Calculated properties

1. bare C54-TiSi2(001) versus amorphous HfO2 with 6.7 OH per nm², initial uptake of tetrakis(dimethylamido)hafnium after the inhibitor 3-hexyne (100 Pa; a full layer wherever it stays), precursor at 10 Pa: transition-state theory on rev-vdW-DF2//r2SCAN+rVV10 (no better than guessing on published processes) (remark: this method missed its lab check on sticking probabilities; first steps on ideal surfaces, not a film's selectivity; one patch of a glass that a learned potential made; the slab has a lower form; this approach missed its lab check on selectivity; uptake on TiSi2(001) is rough) log10 of the uptake rate on TiSi2(001) over that on HfO2 (150 °C) -24.6, log10 of the uptake rate on TiSi2(001) over that on HfO2 (250 °C) -22.0, log10 of the uptake rate on TiSi2(001) over that on HfO2 (350 °C) -20.1